{"compound": "VZrHfS6", "space_group": "R3", "system": "neutral vacant Zr site (Va_Zr), 36-atom cell, chemical potentials of the pure elements", "method": "r2SCAN+D3(BJ)", "defect formation energy [eV]": 7.3}
{"compound": "Al2Co3Fe", "space_group": "P4/mmm", "system": "neutral vacant Co site (Va_Co) (14-fold site), 24-atom supercell", "method": "vdW-DF2", "near-Fermi-level density of states (DOS, window half-width ≈ 0.4 eV) [states/eV per atom]": 0.538, "spin polarisation near the Fermi level [%]": -20.33, "total spin moment ms of the cell [Bohr magnetons]": 17.75, "maximum spin magnetic moment on a single atom [Bohr magnetons]": 2.712}
{"compound": "Mo4Ti2Si5", "space_group": "C2/c", "system": "As substitutional on Si (As_Si) (next to 6 Mo, 3 Si and 1 Ti), on 1 of 20 sublattice sites", "method": "PET-OMAD-S (machine-learned potential)", "substitution energy E_sub [eV]": 0.7}
{"compound": "AlGaSrSe4", "space_group": "P4/nbm", "system": "(101) facet, 4.8 Å slab", "method": "PBEsol+D3", "ionization potential (IP) [eV]": 5.4}
{"compound": "Zr5YN6", "space_group": "C2/m", "system": "neutral vacant Zr site (Va_Zr) (site 3 of 3), 36-atom cell, chemical potentials of the pure elements", "method": "HSE", "remark": "doubtful: it includes the strain energy of another functional's geometry", "defect formation energy [eV]": 3.1}
{"compound": "Ni2Pt4CoFe", "space_group": "I4/mmm", "method": "GGA-PBEsol", "lowest zone-center optical phonon frequency (negative if imaginary) [1/cm]": 84.69}
{"compound": "Ba7Ca", "space_group": "Fm-3m", "system": "neutral Ba-on-Ca antisite, 32-atom cell, Ba-rich", "method": "vdW-DF2", "remark": "doubtful: it includes the strain energy of another functional's geometry", "defect formation energy [eV]": 0.1}
{"compound": "Fe2Nb2O7", "space_group": "C2/m", "method": "r²SCAN", "shortest interatomic distance d_min [Å]": 1.829}
{"compound": "Cu2Y2O5", "space_group": "C2/m", "system": "(100) facet, 11.5 Å slab", "method": "LDA", "near-Fermi-level density of states (DOS, window half-width ≈ 0.2 eV) [states/eV per atom]": 0.312}
{"compound": "Mn3TaTi2", "space_group": "P4/mmm", "system": "(110) facet, 8.4 Å slab", "method": "AM05", "remark": "doubtful", "near-Fermi-level density of states (DOS, window half-width ≈ 0.2 eV) [states/eV per atom]": 1.302}
{"compound": "LaB3O6", "space_group": "C2/c", "system": "Al substitutional on B (Al_B) (3-fold site), on 1 of 12 sublattice sites", "method": "TM", "remark": "doubtful: it includes the strain energy of another functional's geometry", "substitution energy E_sub [eV]": -0.8}
{"compound": "BaAuGe", "space_group": "P-6m2", "system": "(11-20) surface, 6.7 Å film", "method": "r²SCAN", "E_vac − EF [eV]": 3.1}
{"compound": "TaMg2N3", "space_group": "Cmc21", "system": "(100) facet, 5.1 Å slab", "method": "r²SCAN", "ionization potential (IP) [eV]": 4.7}
{"compound": "Al4CdP4Se", "space_group": "R3m", "system": "neutral antisite P on the Al sublattice (P_Al) (site 1 of 4), 40-atom supercell", "method": "HSE", "calculated gap between the highest occupied and lowest unoccupied levels [eV]": 0.000}
{"compound": "Zr2MnIn2S6", "space_group": "C2/m", "system": "(010) facet, 10.9 Å slab", "method": "r²SCAN", "remark": "not the ground state", "magnetic moment [μ_B/atom]": 0.5}
{"compound": "Co6NiAgCu4", "space_group": "Cm", "method": "GGA-PBEsol", "V/N [Å³/atom]": 11}
{"compound": "CuRhHf4", "space_group": "P4/mmm", "system": "(101) facet, 12.2 Å slab", "method": "BEEF-vdW", "remark": "doubtful: it includes the strain energy of another functional's geometry", "surface formation energy [J/m^2]": 2.2}
{"compound": "SrMgPd", "space_group": "Pnma", "system": "(100) surface, 7.5 Å film", "method": "PET-MAD-S 1.6 (machine-learned potential)", "surface formation energy [J/m^2]": 0.9}
{"compound": "HgCdBeS3", "space_group": "P3m1", "method": "vdW-DF3-opt1", "orientationally averaged effective hole mass (harmonic average) [m0]": 0.302}
{"compound": "FeUC2", "space_group": "P4/nmm", "system": "Lu substitutional on U (Lu_U), on 1 of 8 sublattice sites", "method": "HSE", "near-Fermi-level density of states (DOS, window half-width ≈ 0.4 eV) [states/eV per atom]": 0.408}
{"compound": "GaInSeTe", "space_group": "P3m1", "system": "neutral antisite In on the Ga sublattice (In_Ga) (site 3 of 3), 36-atom cell, chemical potentials of the pure elements", "method": "HSE06+D3(BJ)", "remark": "doubtful: it includes the strain energy of another functional's geometry", "defect formation energy [eV]": -0.2}
{"compound": "GaIn7PAs7", "space_group": "P1", "system": "neutral vacant As site (Va_As) (site 3 of 7), 32-atom cell, chemical potentials of the pure elements", "method": "PET-OMAD-S+D3(BJ) (machine-learned potential)", "defect formation energy [eV]": 2.1}
{"compound": "BiTa3K4O12", "space_group": "Im-3m", "method": "HSE", "calculated maximum gap around the Fermi energy [eV]": 2.301, "calculated gap between the highest occupied and lowest unoccupied levels [eV]": 2.301}
{"compound": "GaPtCoMn", "space_group": "F-43m", "system": "(110) facet, 8.4 Å slab", "method": "LDA", "E_vac − EF [eV]": 4.9}
{"compound": "BiSn2Ga2", "space_group": "P4/mbm", "system": "(100) facet, 4.3 Å slab", "method": "GGA-PBEsol", "near-Fermi-level density of states (DOS, window half-width ≈ 0.2 eV) [states/eV per atom]": 0.551}
{"compound": "Mg3Zn5Se4Te4", "space_group": "Pm", "system": "I substituting for Te (site 3 of 4), 1 in 8", "method": "HSE", "calculated maximum gap around the Fermi energy [eV]": 1.948, "calculated gap between the highest occupied and lowest unoccupied levels [eV]": 0.000}
{"compound": "Cs2TlMnCl6", "space_group": "Fm-3m", "method": "PBEsol+DMFT", "max. long-lived d moment (PM state) [Bohr magnetons]": 4.463, "max. d-shell μ_inst [Bohr magnetons]": 4.532}
{"compound": "Al5P2As3", "space_group": "C2", "method": "PET-MAD-S 1.6 (machine-learned potential)", "Voigt–Reuss–Hill shear modulus [GPa]": 43.07, "VRH-averaged elastic modulus E [GPa]": 107.7, "Poisson's ratio from the Hill-averaged bulk and shear moduli": 0.250, "empirical Vickers hardness estimate [GPa]": 6.504, "longitudinal sound velocity vl (polycrystalline) [km s⁻¹]": 6.362, "polycrystalline shear wave velocity [km s⁻¹]": 3.674}
{"compound": "NiBF5", "space_group": "C2/c", "method": "GGA-PBEsol", "remark": "not the ground state", "calculated gap between the highest occupied and lowest unoccupied levels [eV]": 0.504}
{"compound": "Pb2CN2Cl2", "space_group": "C2/m", "method": "r²SCAN", "bulk modulus K [GPa]": 40}
{"compound": "Zn3SSe2", "space_group": "Cc", "method": "HSE", "calculated maximum gap around the Fermi energy [eV]": 2.681, "calculated gap between the highest occupied and lowest unoccupied levels [eV]": 2.681}
{"compound": "Ga2AsBi", "space_group": "I-42d", "system": "(110) surface, 10.6 Å film", "method": "HSE", "calculated band gap [eV]": 1.0}